Task: estimate the vdW-DF-C09 result for Ir1 Rh2 W1 (Amm2).
Answer: density of states within about 0.4 eV of the Fermi level 0.680 states/eV per atom

Q: What does OFR2 give for a neutral gold-site vacancy in Au2 Cu1 Ni3 Sn6 (P-3m1) (36-atom cell)?
A: The density of states within about 0.4 eV of the Fermi level is 0.460 states/eV per atom.

Task: estimate the GGA-PBEsol result for a neutral zirconium-site vacancy (5-fold site) in Ni1 Si8 Ti5 Zr2 (Pm) (32-atom cell).
Answer: density of states within about 0.4 eV of the Fermi level 0.582 states/eV per atom

Task: estimate the BEEF-vdW result for Ru5 Sc6 (Immm).
Answer: density of states within about 0.4 eV of the Fermi level 0.736 states/eV per atom

Q: What does HSE give for Mo1 Nb1 W2 (F-43m)?
A: The density of states within about 0.4 eV of the Fermi level is 0.390 states/eV per atom.

Q: What does GGA-PBEsol give for Pt substituting for Cu in Rh4CuZnGa2 (P4/mmm) (1 in 4)?
A: The density of states within about 0.4 eV of the Fermi level is 0.620 states/eV per atom.

Q: What does r²SCAN give for a cobalt substitutional on rhodium in In2 Rh1 (P4/mmm) (1 in 8)?
A: The density of states within about 0.4 eV of the Fermi level is 0.481 states/eV per atom.

Q: What does HSE give for a manganese substitutional on magnesium in Mg1 S1 Sc3 (Pm-3m) (1 in 8) (remark: doubtful)?
A: The density of states within about 0.4 eV of the Fermi level is 0.569 states/eV per atom, the spin polarisation near the Fermi level is 2.16 %, the net spin moment of the cell is 2.515 μB and the largest spin moment on one atom is 4.880 μB.

Task: estimate the GGA-PBEsol result for a neutral tantalum-site vacancy in Ge1 Ta1 Ti1 (I4/mmm) (30-atom cell).
Answer: density of states within about 0.4 eV of the Fermi level 0.692 states/eV per atom

Q: What does HSE give for Cu1 Ni2 Ti1 (P4/mmm)?
A: The density of states within about 0.4 eV of the Fermi level is 0.295 states/eV per atom.

Q: What does r2SCAN+rVV10 give for a neutral zinc-site vacancy in Ca2 Cu3 Zn1 (Fmmm) (36-atom cell)?
A: The density of states within about 0.4 eV of the Fermi level is 0.437 states/eV per atom.

Task: estimate the rVV10 result for MgSc2Al9 (P4/mmm).
Answer: density of states within about 0.4 eV of the Fermi level 0.386 states/eV per atom

Task: estimate the r²SCAN result for neutral interstitial nitrogen in La3 Sb1 (Pm-3m) (32-atom cell).
Answer: density of states within about 0.4 eV of the Fermi level 1.119 states/eV per atom

Task: estimate the r²SCAN result for L12 TiRh3.
Answer: density of states within about 0.4 eV of the Fermi level 0.852 states/eV per atom

Q: What does r²SCAN give for a phosphorus substitutional on arsenic in As2 Fe1 Zr6 (P-62m) (1 in 6)?
A: The density of states within about 0.4 eV of the Fermi level is 0.865 states/eV per atom.

Task: estimate the r²SCAN result for a neutral aluminum antisite on the titanium site (next to 6 Al, 1 Pt and 7 Ru) in Al3 Pt1 Ru4 Ti2 (R3m) (30-atom cell).
Answer: density of states within about 0.4 eV of the Fermi level 0.342 states/eV per atom

Q: What does r²SCAN give for Ge1 Ir1 La1 (P6_3/mmc)?
A: The density of states within about 0.4 eV of the Fermi level is 0.759 states/eV per atom.

Task: estimate the HSEsol result for a neutral scandium-site vacancy in Au2 Sc1 Y2 (P4/mbm) (30-atom cell).
Answer: density of states within about 0.4 eV of the Fermi level 0.823 states/eV per atom

Q: What does GGA-PBEsol give for a tantalum substitutional on zirconium in In9 Zr2 (P-3m1) (1 in 6)?
A: The density of states within about 0.4 eV of the Fermi level is 0.446 states/eV per atom.

Task: estimate the HSE result for an indium substitutional on iridium in L12 TaIr3 (1 in 24).
Answer: density of states within about 0.4 eV of the Fermi level 0.250 states/eV per atom

Q: What does GGA-PBEsol give for a titanium substitutional on zirconium in La1 Te3 Zr1 (C2/m) (1 in 6)?
A: The density of states within about 0.4 eV of the Fermi level is 0.515 states/eV per atom, the spin polarisation near the Fermi level is 4.41 %, the net spin moment of the cell is 0.987 μB and the largest spin moment on one atom is 0.662 μB.

Q: What does GGA-PBEsol give for Al1 Cu3 (I4/mmm)?
A: The density of states within about 0.4 eV of the Fermi level is 0.295 states/eV per atom.

Q: What does r2SCAN+rVV10+SOC give for As1 P1 Sc2 (R-3m)?
A: The density of states within about 0.4 eV of the Fermi level is 0.123 states/eV per atom.

Task: estimate the HSE result for a tin substitutional on titanium (site 2 of 2) in N7 Nb1 Ti4 Zr2 (R-3m) (25% Sn).
Answer: density of states within about 0.4 eV of the Fermi level 0.206 states/eV per atom

Q: What does r²SCAN give for a manganese substitutional on titanium in Co1 Ti1 (Pm-3m) (1 in 16)?
A: The density of states within about 0.4 eV of the Fermi level is 0.580 states/eV per atom, the spin polarisation near the Fermi level is 62.12 %, the net spin moment of the cell is 17.22 μB and the largest spin moment on one atom is 3.553 μB.

Task: estimate the AM05 result for a neutral Sr interstitial in SrPt2Zn4 (P42/mnm) (28-atom cell).
Answer: density of states within about 0.4 eV of the Fermi level 0.291 states/eV per atom

Task: estimate the GGA-PBEsol result for a cerium substitutional on europium in Cu1 Eu1 O1 Se1 (P4/nmm) (1 in 8).
Answer: density of states within about 0.4 eV of the Fermi level 1.495 states/eV per atom, spin polarisation near the Fermi level 88.07 %, net spin moment of the cell 43.53 μB and largest spin moment on one atom 6.149 μB

Q: What does GGA-PBEsol give for a neutral lanthanum-site vacancy (next to 3 As, 1 Bi and 2 Sb) in As2 Bi1 La4 Sb1 (P2/m) (32-atom cell)?
A: The density of states within about 0.4 eV of the Fermi level is 0.249 states/eV per atom.

Q: What does GGA-PBEsol give for a nickel substitutional on ruthenium in B2 Ir1 Ru1 Y1 (I-4m2) (1 in 5)?
A: The density of states within about 0.4 eV of the Fermi level is 0.332 states/eV per atom.

Q: What does r2SCAN+rVV10 give for a gallium substitutional on tin (next to 8 In and 4 Sn) in In4 Sn5 (I4/mmm) (1 in 15) (remark: doubtful)?
A: The density of states within about 0.4 eV of the Fermi level is 0.439 states/eV per atom.

Task: estimate the r²SCAN result for a neutral oxygen-site vacancy (site 2 of 2) in Nb2 O6 V1 (P4_2/mnm) (36-atom cell) (remark: not the ground state).
Answer: density of states within about 0.4 eV of the Fermi level 0.289 states/eV per atom, spin polarisation near the Fermi level 45.37 %, net spin moment of the cell 8.189 μB and largest spin moment on one atom 1.889 μB

Q: What does HSE03 give for Nb6 S8 Sn1 (P-3)?
A: The density of states within about 0.4 eV of the Fermi level is 0.163 states/eV per atom.